Computed values

Compound & Symmetry & Functional & Result \\
\hline
Br$_{4}$EuRb$_{2}$ & Pbam & r2SCAN+rVV10 shifted to the HSE06 gap & long-wavelength refractive index 1.64; clamped-ion dielectric permittivity ε(∞) 2.68; refractive index at 589 nm 1.66; birefringence Δn at long wavelengths 0.016; birefringence value (Δn) at λ = 589 nm 0.022; V-number 32 \\
calcium metaniobate & C2/m & r²SCAN & Nb 4d electron count per atom (filled states) 2.5; VBM-referenced center of mass of the occupied Nb 4d partial DOS -3.09 eV; O 2p electron count per atom (filled states) 4.9; VBM-referenced center of mass of the occupied O 2p partial DOS -1.77 eV \\